We ran DFT-HSE06 on an O vacancy with added H and F near the interface of amorphous Al2O3 on amorphous SiO2 (0.6 Å into the amorphous Al2O3 from interface 1) (remark: one site in one model; includes a wider rearrangement of the stack; not checked against measurements) and found that its energy released on binding a free H atom and a free F atom, E$_F$ at mid-gap of a-Al$_2$O$_3$ is 8.42 eV.
When an O atom (neighbours Ga at 1.93 Å (which has 5 O), Ga at 1.95 Å (5 O), In at 2.27 Å (6 O), In at 2.47 Å (6 O)) in amorphous indium gallium zinc oxide with an atomic ratio of In:Ga:Zn = 3:2:1 (pristine structure from quench run 7, 1 eV line broadening, absolute energy scale set by the measured peak of ZnO) is calculated with LAK with a full core hole on r2SCAN geometries (remark: not checked against measurements; a learned potential made the glass), the O K-edge σ$_{abs}$ at peak 1 of 3 is 1.05 Mb, the O K-edge XANES peak height (absolute cross section, 2nd of 3 peaks) is 0.68 Mb and the peak absorption cross section σ$_{peak}$ at the oxygen K edge (3rd peak out of 3) is 0.87 Mb.
When an H atom in an interstitial position near the boundary between monoclinic ZrO$_2$(001) and amorphous SiO$_2$ (amorphous SiO$_2$ layer, 0.7 Å away from interface 1, bonded to 1 oxygen when the charge is +1 and to 1 silicon when it is -1) is calculated with TASK (remark: one site in one model; its depth differs with its charge; the same calculation in HSE06 missed its lab check), the spacing of the (q/q−1) and (q+1/q) charge transition levels, U_eff = ε(q/q−1) − ε(q+1/q), at q = 0 is -4.02 eV.
We ran HSE06 on r2SCAN geometries on an O atom (bonded to 3 In and 1 Ga; 3.08 Å from the defect) at an O vacancy (charge 0; the missing O was bonded to 3 In; nearest metals In at 1.7 Å, In at 2.1 Å, In at 2.5 Å, In at 3.1 Å and In at 3.1 Å) in amorphous In-Ga-Zn oxide (In:Ga:Zn = 4:1:1) (remark: such values missed their lab check; a learned potential made the glass; it may ionize in a larger cell) and found that its ¹⁷O quadrupole coupling constant (C_Q) is -2.04 MHz.
When a free-standing 1.25 nm thick (101) film of IrSi (space group Pnma) (18 atomic layers, both faces Ir-terminated and cut 0.21 Å above the next Si layer) is calculated with RPBE on rescaled r2SCAN geometries (remark: this method missed its lab check on elements' work functions), the Φ is 4.50 eV.
We ran rev-vdW-DF2 on HF adsorbed on the Si-terminated HfSi(210) surface (b < c < a) and found that its change in zero-point vibrational energy (ZPVE) upon adsorption is 0.02 eV, its net adsorbate charge (Bader partitioning of the electron density) is -0.15 e, its ΔWF on adsorption, 1.07 nm² per adsorbate is 0.04 eV and its upper end of the adsorbate's harmonic vibrational spectrum is 2617 cm-1.
We ran DFT-r2SCAN on an In atom (bonded to 5 O; 3.16 Å from the defect) at interstitial H (charge -1; as H on metal; nearest metals In at 1.8 Å, In at 2.1 Å, In at 2.8 Å, In at 3.1 Å and In at 3.2 Å) in amorphous In-Zn-O with In:Zn = 5:1 (remark: not checked against measurements; a learned potential made the glass; usually not the lowest form at this charge; without the cell's charged background, about 0.2 eV higher per unit of positive charge; with the core hole its sign may differ) and found that its initial-state In 1s core-level binding energy shift relative to the In average in the defect-free film is 0.25 eV and its In 1s binding energy shift without final-state effects, relative to the same atom in the absence of the defect is -0.02 eV.
When Si on Hf's site near the interface of monoclinic HfO2(001) on amorphous SiO2 (site 0.4 Å inside monoclinic HfO$_2$, counted from interface 2, coordinated to 7 O) is calculated with TASK (remark: one site in one model; a metastable level in HSE06; includes a wider rearrangement of the stack; the same calculation in HSE06 missed its lab check), the trap level E$_t$(+1/0) above E$_V$ of monoclinic HfO$_2$ is 0.16 eV and the trap level E$_t$(0/-1) above E$_V$ of monoclinic HfO$_2$ is 5.44 eV.
When the third transition state in the aqueous oxidation of the Ge-Si bond of GeH(SiH3)(OH)-SiH3 (a cluster model of SiGe) by H2O2 with F⁻ (3 further explicit waters, etchant at 1 mol/L, its parts already together, multistep oxidation; at this point: Ge-O forms, Ge-Si breaks, O-O breaks and 2 H transfers) is calculated with B3LYP-D4/C-PCM, the interatomic distance r(Ge-Si) for the bond to the departing group is 2.767 Å, the unsigned wavenumber of the imaginary mode is 429 cm-1, the interatomic distance r(Ge-O) for the developing bond is 2.701 Å and the ∠(forming bond, bond to LG) is 37 degrees.
When a substitutional P impurity paired with a substitutional Bi impurity in alpha-germanium (spin magnetic moments of 1 and 0 μB in charge states +1 and 0, respectively) is calculated with DFT-r2SCAN (remark: one charge is never the lowest (negative U); it has rearranged away from the named sites; one vibration describes it poorly; such values missed their lab check), the effective phonon energy at charge +1, +1/0 configuration coordinate is 13 meV and the effective phonon energy at charge 0, +1/0 configuration coordinate is 14 meV.
We ran rev-vdW-DF2 on the reaction HCHO* → CH$_2$* + O* on Ru(0001) precovered with 1.3 COD per nm² (1.59 nm² cell, cod: 1,5-cyclooctadiene) (remark: this method missed its lab check on clean surfaces' barriers; the clean surface's cell may differ in width) and found that its E$_{TS}$(covered) − E$_{TS}$(clean), both relative to the gas phase is -0.01 eV.
We ran DFT-PBEsol on Mg at the Sn position in rutile tin(IV) oxide (space group P4$_2$/mnm, #136) (-1 charge state with 1 unpaired e⁻) (remark: sensitive to a small gap between the defect's levels) and found that its radial force constant k$_r$ between Mg and each of its 2 nearest O neighbours is 3.6 eV/Å² and its Mg–O bond-stretching force constant k (3rd–6th closest O atoms) is 2.8 eV/Å².
We ran rev-vdW-DF2 on CHOH on Br/Mo(321) at an Br precoverage of 6.3 atoms/nm² (slab cell with a surface area of 1.11 nm²) and found that its net adsorbate charge (Bader partitioning of the electron density) is -0.71 e, its work function change upon adsorption, ΔΦ is 0.08 eV and its upper end of the adsorbate's harmonic vibrational spectrum is 3196 cm-1.
We ran DD-PBE0 on HSE06 geometries on the O self-interstitial paired with Sn at the In position in bixbyite diindium trioxide (space group Ia$\bar{3}$, #206) (charge 0, spin 1/2, on the In site with 6 O at a mean 2.19 Å, about C1 symmetry, nucleus: Sn with 7 O at 2.04 to 2.22 Å, part of the defect, 2.04 Å from the atom with the most spin) (remark: this charge is never the stable one) and found that its N↑ − N↓ in the atom's Voronoi cell is -0.009 electrons.
We ran transition-state theory with Eckart tunneling on CCSD(T)//ωB97X-D3(BJ) on the gas-phase protolysis Al(CH3)2(NH2) + NH3 → Al(CH3)(NH2)2 + CH4 (remark: the same calculation in ωB97M-V missed its lab check on rates) and found that its log10 of the bimolecular rate constant in cm³/(molecule·s) at 100 °C (high-pressure limit) is -18.7, its log10 of the bimolecular rate constant in cm³/(molecule·s) at 200 °C (high-pressure limit) is -17.5, its log10 of the bimolecular rate constant in cm³/(molecule·s) at 300 °C (high-pressure limit) is -16.7 and its log10 of the bimolecular rate constant in cm³/(molecule·s) at 400 °C (high-pressure limit) is -16.0.
When Pt at the Ti position in rutile titanium(IV) oxide (space group P4$_2$/mnm, #136) (spin magnetic moments of 1 and 0 μB in charge states +1 and 0, respectively) is calculated with DD-r2SCAN (remark: depends on the cell's size; such values missed their lab check), the vertical emission energy for radiative electron capture at charge state +1 is 1.88 eV and the vertical absorption energy for exciting an electron from the defect at charge 0 to the conduction band is 3.41 eV.
When an O atom (bonded to 2 Ga and 1 Zn; 3.76 Å from the defect) at interstitial H (charge +1; as a hydroxyl; nearest metals Ga at 2.4 Å, Ga at 2.5 Å, Ga at 2.7 Å, Ga at 3.1 Å and Ga at 3.4 Å) in amorphous Ga-Zn-O with Ga:Zn = 5:1 is calculated with DFT-r2SCAN (remark: not checked against measurements; a learned potential made the glass; includes a lasting rearrangement of the glass; without the cell's charged background, about 0.2 eV higher per unit of positive charge; with the core hole its sign may differ), the initial-state O 1s core-level binding energy shift relative to the O average in the defect-free film is 0.14 eV and the O 1s binding energy shift without final-state effects, relative to the same atom in the absence of the defect is 0.13 eV.
We ran HSE06 on r2SCAN geometries on an O atom (bonded to 4 Zn; 3.44 Å from the defect) at an O vacancy holding one H (charge -1; as H on metal; the missing O was bonded to 3 Zn; nearest metals Zn at 1.7 Å, Zn at 1.7 Å, Zn at 2.8 Å, Zn at 3.1 Å and In at 3.1 Å) in amorphous In-Zn oxide (In:Zn = 1:2) (remark: such values missed their lab check; a learned potential made the glass; it may ionize in a larger cell; metals trap two of the electrons, and in HSE06 such forms are almost never as stable as charge +1; includes a lasting rearrangement of the glass) and found that its ¹⁷O quadrupole coupling constant (C_Q) is 2.08 MHz.
We ran PBEsol on r2SCAN geometries on Sc on Al's site in Ti2AlN (space group P63/mmc) (remark: not checked against measurements) and found that its defect formation energy of dissolved Sc, chemical potentials fixed by bulk Sc and bulk Al is 1.17 eV.
When Sn diffusion via vacancies in NiSi$_2$ (nickel disilicide) (space group Fm$\bar{3}$m, #225) (Si-site species + V_Si pair, chemical-potential range cut off by elemental precipitation or spontaneous vacancies, stability against other compounds not imposed) is calculated with RPBE on r2SCAN geometries (remark: the same calculation in r2SCAN missed its lab check; an upper bound; diffusion in real samples may be far faster), the activation energy of diffusion with equilibrium vacancies, Ni-rich is 0.97 eV and the activation energy of diffusion with equilibrium vacancies, Si-rich is 1.44 eV.
We ran DFT-r2SCAN on the V_C–N complex in TiC (titanium(IV) carbide) (space group Fm$\bar{3}$m, #225) (nearest neighbors of N: 6 Ti) and found that its shortest nitrogen-titanium distance is 2.16 Å and its N offset from the closest perfect-lattice C position (a vacancy) is 0.00 Å.
We ran r2SCAN+rVV10 on rev-vdW-DF2 geometries on an ordered monolayer of the alcohol C4H10O (R-OH → RO* + ½ H2, R = butyl) on uncoated TiN(100) substrate (packing density 4.48 molecules/nm², 2 per supercell) (remark: this kind of calculation missed its lab check; such changes were mostly too negative) and found that its Φ$_{coated}$ − Φ$_{uncoated}$ is 0.47 eV.
We ran DD-PBE0 on HSE06 geometries on Zr at the Al position paired with Zr at the Al position in α-aluminum(III) oxide (space group R$\bar{3}$c, #167) (charge -1, spin 1/2, about Ci symmetry, nucleus: Al with 6 O at 1.82 to 1.99 Å, 3.24 Å from the atom with the most spin, mean of 2 alike) (remark: the isotropic part lacks core polarization) and found that its ²⁷Al Fermi contact coupling A$_{iso}$ is 19.8 MHz and its b(²⁷Al) = (A$_∥$ − A$_{iso}$)/2 is 0.42 MHz.
We ran r2SCAN on HSE06 geometries on Ti at the Si position paired with P at the Si position in beta-trisilicon tetranitride (charge -2, spin 1/2, about C1 symmetry, nucleus: Ti with 4 N at 1.93 to 1.99 Å, part of the defect and with the most spin) and found that its N↑ − N↓ in the atom's Voronoi cell is 0.802 electrons.
We ran DFT-HSE06 on Ba at the Zr position in baddeleyite (zirconium(IV) oxide) (charge -1, spin 1/2, about C1 symmetry, nucleus: Zr with 7 O at 2.02 to 2.35 Å, 2.14 Å from the atom with the most spin) (remark: this charge is never the stable one) and found that its e²qQ/h (⁹¹Zr) is -25.9 MHz, its η$_Q$ is 0.18, its N↑ − N↓ in the atom's Voronoi cell is 0.003 electrons, its p-projected spin magnetization within the atom's PAW sphere is 0.001 electrons and its integrated d spin density inside the atomic PAW sphere is 0.001 electrons.
We ran DFT-r2SCAN on W at the Ge position in zinc-blende GeSi (space group F$\bar{4}$3m, #216) (ordered structure, -2 charge state) and found that its isotropic on-site force constant of W is 21.6 eV/Å².
We ran DD-PBE0 on HSE06 geometries on Sr at the La position paired with F at the O position in hexagonal lanthanum sesquioxide (space group P$\bar{3}$m1, #164) (charge +1, spin 1/2, on the O site with 6 La at a mean 2.73 Å, about C1 symmetry, nucleus: Sr with 6 O at 2.38 to 2.83 Å and 1 F at 2.82 Å, part of the defect, 2.83 Å from the atom with the most spin) (remark: a lower, rearranged state exists; the isotropic part lacks core polarization) and found that its a$_{iso}$(⁸⁷Sr) is 4.18 MHz and its ⁸⁷Sr anisotropic hyperfine coupling b (A∥ = a + 2b) is -0.72 MHz.
When wurtzite ZnO with Na on 8.33% of the cation sites and Al on 8.33% of the cation sites (stress-free, one quasi-random Zn40Na4Al4O48 cell, uniform polarization reversal through the layered hexagonal structure) is calculated with r2SCAN+rVV10, the V/N$_{cation}$ at the transition state is 22.59 Å^3, the axial ratio c/a of the saddle-point configuration is 1.329 and the theoretical E$_{gap}$ (at the transition state) is 1.45 eV.
When an O atom (neighbours Ga at 1.85 Å (which has 5 O), Zn at 1.88 Å (4 O), Zn at 1.95 Å (4 O)) in amorphous Ga-Zn-O with Ga:Zn = 2:1 (pristine structure from quench run 7, 1 eV line broadening, absolute energy scale set by the measured peak of ZnO) is calculated with LAK with a full core hole on r2SCAN geometries (remark: such values missed their lab check; a learned potential made the glass), the oxygen K-edge photoabsorption onset (defined by σ reaching 0.25 Mb) is 532.13 eV, the absorption-weighted mean photon energy ⟨E⟩ at the O K edge from 528 to 548 eV is 538.55 eV, the O K-edge XAS peak position (1st of 4 peaks) is 534.7 eV, the absorption peak position E$_{peak}$ at the O K edge (peak 2 of 4) is 537.0 eV, the position of the 3rd of 4 oxygen K-edge X-ray absorption peaks is 541.2 eV and the O K-edge XANES peak energy (peak 4 of 4) is 545.2 eV.
When solid Zr(C16H25NSi)(NMe2)2 (C16H25NSi has SMILES CC(C)(C)[N-][Si](C)(C)[c-]1cc2c(c1)C1CCC2C1) (molecular crystal, space group Pbca, 8 formula units per primitive cell, an ordered model of a disordered crystal) is calculated with PBE0-D4//rev-vdW-DF2 (remark: the same calculation in rev-vdW-DF2 missed its lab check on differences between like compounds), the ΔE$_{sub}$ (static, no vibrations) is 105.6 kJ mol⁻¹, the molar enthalpy of sublimation at T = 298 K, taken as the electronic sublimation energy minus 2RT is 100.7 kJ mol⁻¹ and the D4 contribution to ΔE$_{sub}$ (static) is 123.7 kJ mol⁻¹.
When one impact of a neutral 15 eV Ar atom on chlorinated monoclinic HfO2(-111), with 2.3 terminal Cl and 6.9 bridging Cl per nm² (incident along the normal, aimed at a point 0.1 Å from the highest atom, which is Cl, on a line that passes 0.07 Å from Cl 2.1 Å above the top and 0.70 Å from Hf 0.2 Å below the top, slab at 0 K) is calculated with r2SCAN molecular dynamics (remark: not checked against measurements; the total energy wasn't well conserved; one trajectory, not a mean), the kinetic energy of the reflected argon atom is 0.70 eV and the Ar energy retention on reflection is 4.7 %.
We ran RPBE on r2SCAN geometries on Ge at the Al position in RhAl (rhodium aluminide) (space group Pm$\bar{3}$m, #221) (chemical potentials bounded by the elemental phases or spontaneous vacancy formation, competing compounds not considered) (remark: not checked against measurements) and found that its solution energy of Ge under Rh-rich conditions, relative to bulk Ge is -0.10 eV and its solution energy of Ge under Al-rich conditions, relative to bulk Ge is 1.48 eV.